First-principles data

| formula | system | theory | remark | result |
|---|---|---|---|---|
| oxygen vacancy in TiN(001)/a-HfO₂/TiN(001) stack with 5.2 extra O atoms per nm² | 3-fold Hf-coordinated site in a-HfO₂, 5.6 Å from the electrode's outermost plane at interface 2, 8.6×10¹³ cm⁻² | LAK | one site in one model; the defect moves or rebonds away from this site; includes another atom's leaving its site | charge state at the electrode's Fermi level 2 e; number of Bader electrons that the electrode gains from the defect 0.64 |
| La on Zr's site in a stack of monoclinic ZrO2(010) between TiN(001) electrodes with 5.5 more O per nm² | 10.8 Å from the electrode's outer plane at interface 1, in the monoclinic ZrO2, at a site bonded to 7 O, 9.2×10¹³ per cm² | DFT (r2SCAN) | one site in one model | charge state at the electrode's Fermi level -1 e; number of Bader electrons that the electrode gains from the defect -0.32; Bader charge of the La atom 2.14 e; length of the La atom's shortest bond, to O 2.25 Å |
| Al-for-Hf substitution in a monoclinic HfO₂(010) stack with W(110) electrodes on both sides | N = 9.4×10¹³ cm⁻², m-HfO₂ site coordinated to 7 O, 10.5 Å from the electrode's outermost plane at interface 1 | LAK | one site in one model | charge state at the electrode's Fermi level -1 e; number of Bader electrons that the electrode gains from the defect -0.26; Bader charge of the Al atom 2.60 e |
| one H atom replacing O in a Mo(110)/m-HfO₂(010)/Mo(110) heterostructure enriched in O by 5.6 atoms/nm² | N = 9.4×10¹³ cm⁻², m-HfO₂ site coordinated to 3 Hf, 9.8 Å from the electrode's outermost plane at interface 1 | LAK | one site in one model | charge state at the electrode's Fermi level 1 e; number of Bader electrons that the electrode gains from the defect 0.39; Bader charge of the H atom -0.66 e |